First-principles data

According to r2SCAN, Zr2FeAl3 (R-3m) has a mass density of 5.21 g/cm3, an energy above the convex hull of competing phases of 6 meV per atom, a cohesive energy (E_coh) of 4.97 eV/atom and a density of states at the Fermi level of 0.74 per eV per atom.